{"compound": "ordered Mg₀.₂₅Cd₀.₅Hg₀.₂₅Te(112̄0)", "space_group": "R3m", "system": "9.2 Å film", "method": "WC", "ionization energy [eV]": 5.4}
{"compound": "Li4UO5", "space_group": "I4/m", "system": "(110) surface, 14.2 Å film", "method": "r2SCAN", "ionization energy [eV]": 5.7}
{"compound": "BiAuCaSe₃(001)", "space_group": "P2₁/m", "system": "9.5 Å film", "method": "HSEsol", "ionization energy [eV]": 5.7}
{"compound": "K₃OBr(100)", "space_group": "P4/mbm", "system": "10.9 Å film", "method": "PBEsol", "ionization energy [eV]": 1.7}
{"compound": "Cs2PoI6", "space_group": "Fm-3m", "system": "(111) surface, 13.5 Å film", "method": "PBEsol", "ionization energy [eV]": 5.8}
{"compound": "potassium trichloride(001)", "space_group": "P1̄", "system": "7.6 Å film", "method": "LDA", "ionization energy [eV]": 7.3}
{"compound": "ordered In₀.₅Ga₀.₅Se", "space_group": "P3m1", "system": "free-standing 2D crystal, 3 layers", "method": "LDA", "remark": "doubtful", "ionization energy [eV]": 5.5}
{"compound": "Ti₂ZrSe₆", "system": "neutral Ti vacancy defect in a sheet, 27-atom cell", "method": "HSE06", "remark": "doubtful", "ionization energy [eV]": 6.2}
{"compound": "alpha-uranic oxide(101̄0)", "space_group": "P3̄m1", "system": "13.0 Å film", "method": "N12-SX", "ionization energy [eV]": 8.4}
{"compound": "ZrKF₅(100)", "space_group": "Immm", "system": "10.4 Å film", "method": "r2SCAN", "ionization energy [eV]": 8.4}
{"compound": "AgCaAsO₄(100)", "space_group": "I4̄", "system": "11.1 Å film", "method": "HSE06", "ionization energy [eV]": 6.9}
{"compound": "WC-type ZrSe(112̄0)", "system": "15.9 Å film", "method": "r2SCAN", "ionization energy [eV]": 3.4}
{"compound": "Zn₂HgO₃(010)", "space_group": "Fdd2", "system": "10.2 Å film", "method": "HSE06", "ionization energy [eV]": 6.5}
{"compound": "PbSbO2I", "space_group": "P21/m", "system": "(010) surface, 10.6 Å film", "method": "HSEsol", "ionization energy [eV]": 6.0}
{"compound": "In2SeS", "space_group": "Pmn21", "system": "sheet, 2 layers", "method": "r2SCAN+D3(BJ)", "ionization energy [eV]": 6.1}
{"compound": "NaO2Cl", "space_group": "C2/c", "system": "(100) surface, 11.6 Å film", "method": "HSE06", "ionization energy [eV]": 6.2}
{"compound": "AlSCl", "system": "free-standing 2D crystal", "method": "HSE06", "remark": "doubtful", "ionization energy [eV]": 8.8}
{"compound": "ordered Hg₀.₅Zn₀.₅Se₀.₂₅Te₀.₇₅(112̄0)", "space_group": "P3m1", "system": "4.4 Å film", "method": "HSE06", "ionization energy [eV]": 6.0}
{"compound": "Cu₃TlSe₂", "system": "(100)-cut slab, about 14 Å thick", "method": "HSE06", "ionization energy [eV]": 4.3}
{"compound": "OsK₂O₂Cl₄(101)", "space_group": "I4/mmm", "system": "16.3 Å film", "method": "LDA", "ionization energy [eV]": 6.0}
{"compound": "CuSr₂Ge₂O₇(100)", "space_group": "P4̄2₁m", "system": "12.4 Å film", "method": "r2SCAN+D3(BJ)", "ionization energy [eV]": 4.7}
{"compound": "AgMgP(110)", "space_group": "F4̄3m", "system": "4.3 Å film", "method": "TASK", "ionization energy [eV]": 3.9}
{"compound": "bismuth indate(001)", "space_group": "Pnma", "system": "11.2 Å film", "method": "PBEsol", "ionization energy [eV]": 5.1}
{"compound": "SbAsTe₃", "space_group": "C2/m", "system": "free-standing 2D crystal, 2 layers", "method": "HSE03", "ionization energy [eV]": 4.8}